{"compound": "YTiSbO6", "space_group": "P312", "method": "DFT-HSE06", "calculated direct gap E_g^dir [eV]": 4.78}
{"compound": "Be15Se17", "space_group": "Cmm2", "method": "DFT-HSE06", "calculated bandgap [eV]": 0.94}
{"compound": "Y5Si3", "space_group": "P63/mcm", "method": "DFT-r2SCAN", "magnetic moment [μ_B/atom]": 0.00}
{"compound": "zinc diselenite", "space_group": "Pbcn", "system": "temperature: 300, carriers: holes, doping: 19", "method": "r²SCAN's bands with HSE06's correction to the gap (with spin-orbit coupling)", "calculated band gap including spin-orbit coupling [eV]": 4.40}
{"compound": "Pt7ZnGa4", "space_group": "P4mm", "system": "(001) surface", "method": "DFT-r2SCAN", "surface energy [J/m^2]": 1.13}
{"compound": "Zn4PSeSCl (101) surface", "space_group": "I-4", "method": "DFT-r2SCAN", "surface energy [J/m^2]": 0.55}
{"compound": "Li2MgHfO4", "space_group": "P-4m2", "method": "DFT-r2SCAN", "compression modulus [GPa]": 122}
{"compound": "BaHg11", "space_group": "I41/amd", "system": "nonmagnetic calculation", "method": "DFT-r2SCAN", "formation energy per atom [eV atom⁻¹]": -0.16}
{"compound": "MgHg2ZnS4", "space_group": "I-42m", "method": "r²SCAN+rVV10", "cell volume per atom [A^3/atom]": 23.1}
{"compound": "W2As3", "space_group": "C2/m", "method": "DFT-r2SCAN", "calculated density [g/cm^3]": 11.26, "energy relative to the most stable decomposition products [meV atom⁻¹]": -40, "atomisation energy per atom [eV atom⁻¹]": 5.01, "DOS(E_F) [per eV per atom]": 0.33}
{"compound": "Ba2Zn2As2O (102) surface", "space_group": "P-4m2", "method": "r²SCAN+rVV10", "remark": "may be polar", "surface energy [J/m^2]": 0.66}
{"compound": "wurtzite-stannite copper zinc silicon sulfide", "method": "DFT-HSE06", "calculated direct gap E_g^dir [eV]": 2.67, "experimental value": "smallest direct gap 3.48 eV (wurtz-stannite, single crystal, E parallel to c, extrapolated to 0 K, piezoreflectance)"}
{"compound": "SrPd2Ge2", "space_group": "I4/mmm", "method": "DFT-r2SCAN", "magnetic moment [μ_B/atom]": 0.00}
{"compound": "Ba2TaVO6", "space_group": "I4/mmm", "method": "PBE0", "calculated bandgap [eV]": 2.78}
{"compound": "LiBa3LuSi2N6", "space_group": "Cc", "method": "r²SCANh", "cell volume per atom [A^3/atom]": 16.6}
{"compound": "gallium oxide (10-11) surface", "space_group": "P63/mmc", "method": "DFT-r2SCAN", "surface energy [J/m^2]": 1.28}
{"compound": "YZnAsO", "space_group": "R-3m", "method": "r²SCAN+rVV10", "cell volume per atom [A^3/atom]": 17.2}
{"compound": "Ag3Hg2In", "space_group": "P-3m1", "method": "DFT-r2SCAN", "calculated density [g/cm^3]": 11.55, "energy relative to the most stable decomposition products [meV atom⁻¹]": 54, "atomisation energy per atom [eV atom⁻¹]": 1.97, "DOS(E_F) [per eV per atom]": 0.26}
{"compound": "Rh2SnAs", "space_group": "P21/m", "method": "r²SCAN+rVV10", "compression modulus [GPa]": 162}
{"compound": "Mg15GaTe16", "space_group": "C2/m", "method": "DFT-r2SCAN", "calculated density [g/cm^3]": 3.78, "energy relative to the most stable decomposition products [meV atom⁻¹]": 39, "atomisation energy per atom [eV atom⁻¹]": 3.01}
{"compound": "NaDyO2", "space_group": "I41/amd", "method": "r²SCAN+rVV10", "formation energy per atom [eV atom⁻¹]": -3.13}
{"compound": "Zr5CTe3", "space_group": "Pnma", "method": "DFT-r2SCAN", "modulus of rigidity (G) [GPa]": 33, "Young's modulus [GPa]": 82}
{"compound": "Sc2Co3Al", "space_group": "P63/mmc", "method": "DFT-r2SCAN", "largest local moment [μB]": 1.64, "spontaneous magnetization [T]": 0.49, "spin polarization ratio at the Fermi energy (absolute value) [%]": 49, "energetic preference for ferromagnetism over the lowest-lying alternative ordering [meV per magnetic atom]": 6}
{"compound": "RhSn (11-21) surface", "space_group": "P6/mmm", "method": "DFT-r2SCAN", "vacuum work function [eV]": 4.53}